Simulation summary

| Formula | Symmetry | Case | Method | Width W of the frontier d bands [eV] | Strongest hopping in the frontier d bands [eV] | Spread of the frontier d orbitals' levels [eV] |
|---|---|---|---|---|---|---|
| Sr6ZrTi3Tc2O18 | C2/m | bands: r2scan | r2SCAN | 1.09 | 0.190 | 0.06 |